DFT results

[r²SCAN] Ga6AlP3As4 (No. 8), neutral phosphorus vacancy (site 1 of 3), 42-atom cell: theoretical energy gap between occupied and unoccupied states = 0.000 eV
[HSE06] Sn2GeSi9 (No. 25), phosphorus substituting for silicon (site 4 of 9), 1 in 36: theoretical energy gap between occupied and unoccupied states = 0.000 eV
[HISS] Ba2ScBiO6 (R-3), N substituting for O, 1 in 18: theoretical energy gap between occupied and unoccupied states = 2.631 eV, net magnetic moment of the simulation cell (spin only) = 1 μB, largest local magnetic moment (spin contribution) = 0.779 μB
[r²SCAN] LiSr2CuO4 (No. 123), neutral copper antisite on the lithium site, 32-atom cell: theoretical energy gap between occupied and unoccupied states = 0.000 eV
[PBEsol] LiCa2NTe (P4/mmm), Co substituting for Li, 1 in 6: theoretical energy gap between occupied and unoccupied states = 0.000 eV
[HSEsol] InAsS3, Ti substituting for As in a sheet, 1 in 4: theoretical energy gap between occupied and unoccupied states = 1.510 eV, net magnetic moment of the simulation cell (spin only) = 1 μB, largest local magnetic moment (spin contribution) = 0.807 μB
[HSE06] GdTaO4 (No. 13), titanium substituting for gadolinium, 1 in 4: theoretical energy gap between occupied and unoccupied states = 2.859 eV, net magnetic moment of the simulation cell (spin only) = 22 μB, largest local magnetic moment (spin contribution) = 6.843 μB
[TM] In7P2As2Sb3 (No. 119), neutral antimony vacancy (site 2 of 2), 28-atom cell: theoretical energy gap between occupied and unoccupied states = 0.000 eV
[mBJ] HfGeO4 (C2/c), N substituting for O, 1 in 16: theoretical energy gap between occupied and unoccupied states = 3.791 eV
[HSE06] HfZrS2Te2, titanium substituting for hafnium in a sheet, 1 in 6: theoretical energy gap between occupied and unoccupied states = 0.021 eV
[r²SCAN] InAl5As2Sb4 (P3m1), Sn substituting for Sb (site 3 of 4), 1 in 12: theoretical energy gap between occupied and unoccupied states = 0.000 eV
[LDA] zircon-type LuVO4, phosphorus substituting for oxygen, 12.5% P: theoretical energy gap between occupied and unoccupied states = 0.084 eV
[PBEsol] Nb2AsP (Pc) (remark: doubtful): theoretical energy gap between occupied and unoccupied states = 0.103 eV
[HSE06] SrCu2O2 (No. 141), cadmium substituting for copper, 12.5% Cd: theoretical energy gap between occupied and unoccupied states = 0.000 eV
[SOGGA11-X] Ca3Y3AgS8 (No. 166), neutral silver antisite on the yttrium site, 30-atom cell: theoretical energy gap between occupied and unoccupied states = 1.930 eV
[evGW0@r²SCAN] CsAlCl4 (No. 62), neutral chlorine vacancy (site 1 of 3), 24-atom cell: theoretical energy gap between occupied and unoccupied states = 4.436 eV
[PBEsol] ordered InP0.625Sb0.375 (No. 8), neutral indium vacancy (site 2 of 8), 32-atom cell: theoretical energy gap between occupied and unoccupied states = 0.000 eV
[r²SCANh] kusachiite (Bi2CuO4), lead substituting for bismuth, 1 in 8 (remark: not the ground state): theoretical energy gap between occupied and unoccupied states = 0.000 eV, net magnetic moment of the simulation cell (spin only) = 3 μB, largest local magnetic moment (spin contribution) = 0.670 μB
[DSH] ordered Ga0.75Al0.25N (No. 25), silicon substituting for nitrogen (next to 1 Al and 3 Ga), 1 in 16: theoretical energy gap between occupied and unoccupied states = 1.423 eV, net magnetic moment of the simulation cell (spin only) = 1 μB, largest local magnetic moment (spin contribution) = 0.223 μB
[GW (G0W0 from r²SCAN)] ordered Mg0.5Zn0.5O (No. 122), manganese substituting for zinc, under +0.75% of biaxial strain in the (001) plane, 1 in 8: theoretical energy gap between occupied and unoccupied states = 2.488 eV
[HSE06] alpha-SnS (No. 62), nickel substituting for tin, 1 in 16: theoretical energy gap between occupied and unoccupied states = 1.190 eV, net magnetic moment of the simulation cell (spin only) = 2 μB, largest local magnetic moment (spin contribution) = 1.529 μB
[rev-vdW-DF2] Chevrel-phase Mo3Se4, copper substituting for molybdenum, 1 in 12: theoretical energy gap between occupied and unoccupied states = 0.000 eV
[r²SCAN] In6NAs5 (No. 8), antimony substituting for arsenic (site 2 of 3), 1 in 15: theoretical energy gap between occupied and unoccupied states = 0.000 eV
[r²SCAN+rVV10] In4Al2P3As3 (No. 156), lead substituting for aluminum (site 1 of 2), 1 in 8 (remark: doubtful: the moment doesn't fit the electron count, so bands are partly filled on this k-mesh): theoretical energy gap between occupied and unoccupied states = 0.000 eV
[N12] In4PAs3 (Pm), neutral H interstitial, 32-atom cell: theoretical energy gap between occupied and unoccupied states = 0.000 eV
[r²SCAN+rVV10] Cr9LiSi17 (No. 5): theoretical energy gap between occupied and unoccupied states = 0.000 eV
[r²SCAN] zincblende Si0.5Ge0.5, gold substituting for silicon, 6.25% Au (remark: doubtful: the moment doesn't fit the electron count, so bands are partly filled on this k-mesh): theoretical energy gap between occupied and unoccupied states = 0.000 eV
[RS-DDH] K2NiF4-type Ca2SiO4 (No. 139), gold substituting for silicon, 1 in 5: theoretical energy gap between occupied and unoccupied states = 3.101 eV, net magnetic moment of the simulation cell (spin only) = 1 μB, largest local magnetic moment (spin contribution) = 0.468 μB
[PBEsol] stannite Cu2CdSnS4 (No. 121), chromium substituting for cadmium, 1 in 4: theoretical energy gap between occupied and unoccupied states = 0.000 eV
[r²SCAN] Ge7S2Se4Te (No. 8), neutral sulfur vacancy (site 1 of 2), 42-atom cell: theoretical energy gap between occupied and unoccupied states = 0.081 eV
[HSE12] NiF4 (No. 2), oxygen substituting for fluorine (3-fold site), 1 in 28: theoretical energy gap between occupied and unoccupied states = 3.698 eV, net magnetic moment of the simulation cell (spin only) = 15 μB, largest local magnetic moment (spin contribution) = 1.845 μB
[WC] Ba2RuN2 (No. 139), lanthanum substituting for barium, 1 in 10: theoretical energy gap between occupied and unoccupied states = 0.000 eV